La3Au4In4 (space group Immm); r2SCAN; C11: 127 GPa; C12: 75.8 GPa; C13: 58.1 GPa; C22: 107 GPa; C23: 56.1 GPa; C33: 118 GPa
Ag2I8Np (space group C2/m, monoclinic); r²SCAN+rVV10; electron effective mass parallel to the layers: 17 m₀; electron effective mass for density of states calculations: 8.1 m₀; Nc at 300 K: 5.7e+20 per cm³; energy offset of the next same-spin conduction band: 0.04 eV; hole effective mass: 2.1 m₀; in-plane hole mass: 2.5 m₀
BaPdSr (space group Imma, orthorhombic); r2SCAN; bulk resistivity times mean free path along the axis where the product is largest: 45.8 ×10⁻¹⁶ Ω m²
Ru6SnTi5 (space group Immm, orthorhombic); r2SCAN; optical dielectric constant (real part, 633 nm): 23; dielectric loss factor ε″ at 633 nm wavelength: 32
Br6CsPuRb (space group Cc, monoclinic); r²SCAN+U; μ0M: 0.14 T
AuHf5Rh6 (space group Immm, orthorhombic); r2SCAN; wavelength at the reflectance minimum: 530 nm; R_min at the reflectivity dip: 41 %
Fe8Hf3Ta (space group R3m, rhombohedral); r2SCAN; 5d orbital population per Hf atom (occupied states): 3.2; occupied Hf 5d band center relative to the Fermi level: -2.54 eV; 5d orbital population per Ta atom (occupied states): 4.0; occupied Ta 5d band center relative to the Fermi level: -2.61 eV; 3d orbital population per Fe atom (occupied states): 6.7; occupied Fe 3d band center relative to the Fermi level: -2.62 eV
BiMg4Pd5 (space group P4/mmm, tetragonal); r2SCAN; distance between the nearest magnesium and palladium atoms: 2.71 Å; distance between the nearest palladium and bismuth atoms: 3.04 Å